First-principles data

Calculations on the reaction O-[C3H9Si]* + Ru(acac)2(CO)2 → O-Ru(acac)(CO)2* + [C3H9Si]acac (Ru(acac)2(CO)2 = bis(acetylacetonato)dicarbonylruthenium) at a full inhibitor layer of (dimethylamino)trimethylsilane (bound by SiMe3(NMe2) + H* → SiC3H9* + C2H7N; 2.8 per nm²), less one molecule per cell, on amorphous SiO2 surface bearing 4.1 OH groups per nm² (lateral cell area: 1.45 nm²) with ωB97M-V//r2SCAN+rVV10 (remark: not checked against measurements; a higher saddle may lie on the way; one patch of a glass that a learned potential made; the slab has a lower form) yield an apparent barrier (transition state vs. separated reactants) of 1.97 eV.

Calculations on the reaction Si-N + HF → Si-F + H-N of one molecule with one Si-N bond in Si4O5N2 with an amorphous structure (single reaction site picked for a low TS: breaking bond 1.62 Å, first shell of attacked Si 4 N, first shell of leaving N 2 Si, angle at leaving atom 142°) with r2SCAN+rVV10 (remark: barely checked against measurements; a learned potential made the glass; probably about 0.2 eV too low, to judge by coupled cluster on molecules; the attacked bond doesn't fully break) yield an energy of the transition state with respect to the separated reactants (free molecule and glass) of -0.33 eV and a barrier to reaction from the molecule's energetically most favourable state beside the bond of 0.25 eV.

Calculations on the reaction Mo(CO)6 → Mo(CO)5* + CO at a full inhibitor layer of methanesulfonic acid (bound by MeSO3H + NH2* → CH3SO3* + NH3; 3.4 per nm²), less one molecule per cell, on a-Si3N4 slab terminated by NH2 (4.3 nm⁻²) and NH (4.3 nm⁻²) (lateral cell area: 1.16 nm²) with rev-vdW-DF2//r2SCAN+rVV10 (remark: not checked against measurements; its edge-sharing tetrahedra may be unusually reactive; one patch of a glass that a learned potential made; the slab has a lower form) yield an apparent barrier (transition state vs. separated reactants) of 1.01 eV, an activation energy from the adsorbed state of 1.59 eV, a ΔE_TS = E_TS(with inhibitor) − E_TS(without inhibitor), best site on each surface of 0.34 eV, an E(adsorbed products) − E(separated reactants) of 0.56 eV and a reaction energy between isolated reactants and isolated products of 0.67 eV.

With rev-vdW-DF2 on r2SCAN+rVV10 geometries, we obtain for the reaction Si-F + H2O → Si-OH + HF of one molecule with one Si-F bond in F-doped silicon oxide (SiOF) with 7 at.% F (amorphous Si36F8O68 model) (3-bond average, typical sites) (remark: barely checked against measurements; the glass is a bond-switching model; probably about 0.2 eV too low, to judge by coupled cluster on molecules) an energy of the transition state with respect to the separated reactants (free molecule and glass) of 0.87 eV and a barrier to reaction from the molecule's energetically most favourable state beside the bond of 1.09 eV.

With optB88-vdW//r2SCAN+rVV10, we obtain for the reaction O-[C4H12NSi]* + MoCl5 → O-MoCl4* + [C4H12NSi]Cl at a full inhibitor layer of bis(dimethylamino)dimethylsilane (bound by SiMe2(NMe2)2 + H* → SiC4H12N* + C2H7N; 1.4 per nm²), less one molecule per cell, on Cu2O(100) with a bridging OH density of 5.6 nm⁻², as a model of the native oxide on Cu (lateral cell area: 1.43 nm²) (remark: not checked against measurements) an apparent barrier (transition state vs. separated reactants) of 0.36 eV, an activation energy from the adsorbed state of 2.84 eV, an E(adsorbed products) − E(separated reactants) of -1.04 eV and a reaction energy between isolated reactants and isolated products of -1.15 eV.

With rev-vdW-DF2//r2SCAN+rVV10, we obtain for the reaction RuO4 → RuO3* + O* at a full inhibitor layer of pyrrole (bound by pyrrole → C4H4N* + ½ H2; 4.0 per nm²) on bare Cu(111) (1.48 nm² cell) (remark: not checked against measurements; its electronic state is in doubt; the inhibitors move aside, over an unknown barrier) an apparent barrier (transition state vs. separated reactants) of -1.15 eV, an activation energy from the adsorbed state of 1.16 eV and a ΔE_TS = E_TS(with inhibitor) − E_TS(without inhibitor), best site on each surface of 0.65 eV.

With r2SCAN+rVV10, we obtain for the reaction [C4H7O]* + Ru(EtCp)(dmpd) → dmpd* + [C4H7O]Ru(EtCp)* (Ru(EtCp)(dmpd) = (2,4-dimethylpentadienyl)(ethylcyclopentadienyl)ruthenium) at a full inhibitor layer of butanal (bound by butanal → C4H7O* + ½ H2; 5.6 per nm²), less one molecule per cell, on bare TiN(100) (1.78 nm² cell) (remark: not checked against measurements; a structure isn't fully relaxed; from a constrained structure, not a true saddle) an apparent barrier (transition state vs. separated reactants) of 4.09 eV and an activation energy from the adsorbed state of 4.89 eV.

With optB88-vdW//r2SCAN+rVV10, we obtain for the reaction Hf(NMe2)4 → C8H23HfN4* + H* (by C-H scission; Hf(NMe2)4 = tetrakis(dimethylamido)hafnium) at a full inhibitor layer of pyridine (bound by pyridine → pyridine*; 2.5 per nm²) on pristine Ru(0001) (lateral cell area: 1.57 nm²) (remark: not checked against measurements; an unconfirmed saddle; the inhibitors move aside, over an unknown barrier) an apparent barrier (transition state vs. separated reactants) of -0.07 eV, an activation energy from the adsorbed state of 0.98 eV and a ΔE_TS = E_TS(with inhibitor) − E_TS(without inhibitor), best site on each surface of 2.65 eV.

With ωB97M-V//r2SCAN+rVV10, we obtain for the reaction [C6H13S]* + Hf(NMe2)4 → NMe2* + [C6H13S]Hf(NMe2)3 (Hf(NMe2)4 = tetrakis(dimethylamido)hafnium) at a full inhibitor layer of hexanethiol (bound by HexSH + OH* → C6H13S* + H2O; 4.2 per nm²) on amorphous HfO2 surface bearing 6.7 OH groups per nm² (lateral cell area: 1.19 nm²) (remark: not checked against measurements; from a constrained structure, not a true saddle; one patch of a glass that a learned potential made; the constraint may raise the top; the products lie above the transition state) an apparent barrier (transition state vs. separated reactants) of 0.95 eV.

Calculations on the reaction [C2H3O2]* + Mo(CO)6 → [C2H3O2]Mo(CO)5* + CO at a full inhibitor layer of acetic acid (bound by AcOH → C2H3O2* + ½ H2; 7.4 per nm²), less one molecule per cell, on pristine W(110) (lateral cell area: 1.48 nm²) with rev-vdW-DF2//r2SCAN+rVV10 (remark: not checked against measurements; a lower path may exist) yield an apparent barrier (transition state vs. separated reactants) of 1.79 eV and an activation energy from the adsorbed state of 2.10 eV.

Calculations on the reaction [C5H7O2]* + Ru(tmm)(CO)3 → [C5H7O2]Ru(tmm)(CO)2* + CO (Ru(tmm)(CO)3 = tricarbonyl(trimethylenemethane)ruthenium) at a full inhibitor layer of acetylacetone (enol) (bound by Hacac → C5H7O2* + ½ H2; 3.3 per nm²) on pristine Mo(110) (lateral cell area: 1.54 nm²) with rev-vdW-DF2//r2SCAN+rVV10 (remark: not checked against measurements; a higher saddle may lie on the way; an unconfirmed saddle) yield an apparent barrier (transition state vs. separated reactants) of 2.58 eV and an activation energy from the adsorbed state of 3.02 eV.

Calculations on the reaction [C2H5O]* + Ru(EtCp)2 → EtCp* + [C2H5O]Ru(EtCp) (Ru(EtCp)2 = bis(ethylcyclopentadienyl)ruthenium) at a full inhibitor layer of ethanol (bound by EtOH → C2H5O* + ½ H2; 5.4 per nm²), less one molecule per cell, on pristine Co(0001) (lateral cell area: 1.47 nm²) with rev-vdW-DF2//r2SCAN+rVV10 (remark: not checked against measurements; a lower path may exist; from a constrained structure, not a true saddle; the reference layer relaxed to a lower form) yield an apparent barrier (transition state vs. separated reactants) of 3.49 eV and an activation energy from the adsorbed state of 3.96 eV.

Calculations on the reaction Si-H + CH3OH → Si-OCH3 + H2 of one molecule with one Si-H bond in hydrogenated amorphous silicon carbonitride (SiCN:H) with 39% H (modelled as Si36N22C28H54) (at one 1.49 Å bond picked for a low transition state, with the attacked Si bonded to 1 H, 2 N and 1 C, and the leaving H to 1 Si) with PBE0-D3(BJ) on r2SCAN+rVV10 geometries (remark: barely checked against measurements; the glass is a bond-switching model; other bonds change too; probably about 0.2 eV too low, to judge by coupled cluster on molecules) yield an energy of the transition state with respect to the separated reactants (free molecule and glass) of 1.19 eV and a barrier to reaction from the molecule's energetically most favourable state beside the bond of 1.76 eV.

With r2SCAN+rVV10, we obtain for the reaction AcOH → C2H3O2* + H* (by C-H scission; AcOH = acetic acid) on bare (001) face of TiSi2 in the C54 structure (Strukturbericht notation) (lateral cell area: 1.57 nm²) (remark: this method missed its lab check on barriers; the slab has a lower form) an apparent barrier (transition state vs. separated reactants) of -0.45 eV.

Calculations on the reaction O-H* + Mo(MeCp)(CO)2(NO) → O-Mo(CO)2(NO)* + MeCpH (Mo(MeCp)(CO)2(NO) = dicarbonyl(methylcyclopentadienyl)(nitrosyl)molybdenum) at a full inhibitor layer of bis(dimethylamino)dimethylsilane (bound by SiMe2(NMe2)2 + H* → SiC4H12N* + C2H7N; 1.8 per nm²) on amorphous Al2O3 surface bearing 7.2 OH groups per nm² (lateral cell area: 1.11 nm²) with rev-vdW-DF2//r2SCAN+rVV10 (remark: not checked against measurements; an unconfirmed saddle; one patch of a glass that a learned potential made; the slab has a lower form) yield an apparent barrier (transition state vs. separated reactants) of 1.84 eV, an activation energy from the adsorbed state of 2.38 eV and a ΔE_TS = E_TS(with inhibitor) − E_TS(without inhibitor), best site on each surface of 1.54 eV.

Calculations on the reaction OH* + aniline → NHPh* + H2O on hydroxylated hexagonal La2O3(0001) slab with a surface OH concentration of 10.0 nm⁻² (lateral cell area: 1.20 nm²) with r2SCAN+rVV10 (remark: this method missed its lab check on barriers; the slab has a lower form; the surface has many forms, and lower ones may exist) yield an apparent barrier (transition state vs. separated reactants) of -0.76 eV.

Calculations on the reaction Si-H + H2O → Si-OH + H2 of one molecule with one Si-H bond in amorphous Si44N62H26 (a model of SiN:H at 20 at.% H concentration) (r(Si–H) = 1.48 Å, one bond selected for low E_product, attacked Si CN = 1 (H) + 3 (N), leaving H CN = 1 (Si)) with rev-vdW-DF2 on r2SCAN+rVV10 geometries (remark: barely checked against measurements; the glass is a bond-switching model; probably about 0.2 eV too low, to judge by coupled cluster on molecules) yield an energy of the transition state with respect to the separated reactants (free molecule and glass) of 1.20 eV and a barrier to reaction from the molecule's energetically most favourable state beside the bond of 1.85 eV.

With rev-vdW-DF2//r2SCAN+rVV10, we obtain for the reaction Si-H* + Mo(C6H6)2 → Si-Mo(C6H6)(C6H6·H)* on Si(100)-(2×1), with one H on each dimer atom (1.18 nm² cell) (remark: r2SCAN+rVV10 missed its lab check on barriers; a lower path may exist; a structure isn't fully relaxed) an apparent barrier (transition state vs. separated reactants) of 1.51 eV.

With HSE06-D3(BJ)//r2SCAN+rVV10, we obtain for the reaction O-H* + HfCl4 → O-HfCl3* + HCl on amorphous InGaZnO4 surface bearing 6.9 OH groups per nm² (lateral cell area: 1.16 nm²) (remark: r2SCAN+rVV10 missed its lab check on barriers; one patch of a glass that a learned potential made; the slab has a lower form) an apparent barrier (transition state vs. separated reactants) of -1.89 eV.

Calculations on the reaction Si-Si + HF → Si-F + H-Si of one molecule with one Si-Si bond in a-SiOₓ (x = 1.5, Si44O66 model) (lowest value found among bonds of this type) with r2SCAN on r2SCAN+rVV10 geometries (remark: barely checked against measurements; the glass is a bond-switching model; probably about 0.2 eV too low, to judge by coupled cluster on molecules) yield an energy of the transition state with respect to the separated reactants (free molecule and glass) of 0.68 eV.

With r2SCAN+rVV10, we obtain for the reaction Si-CH3 + H2O → Si-OH + CH4 of one molecule with one Si-CH3 bond in porous organosilicate glass (SiCOH) with a CH3:Si ratio of 2:3 (Si27C18O45H54 model) (lowest value found among bonds of this type) (remark: barely checked against measurements; the glass is a bond-switching model; probably about 0.2 eV too low, to judge by coupled cluster on molecules; includes a lasting rearrangement of the glass) an energy of the transition state with respect to the separated reactants (free molecule and glass) of 1.57 eV.